According to r2SCAN, orthorhombic In₁₄Mg₉GeS₃₂(110) (space group No. 35) has a γ_surf of 0.50 J m⁻².
According to r2SCAN, rhombohedral Nb₂Ba₇O₁₂(112̄3) (space group No. 155) (remark: may be polar) has a γ_surf of 0.73 J m⁻².
According to PBEsol, orthorhombic Pt₈K₂Ge(010) (space group No. 38) has a γ_surf of 1.10 J m⁻².
According to r2SCAN, the (110) surface of Ca3Ga2Te2O12 (space group I41/acd) (remark: perhaps lowered by a distortion) has a γ_surf of 1.04 J m⁻².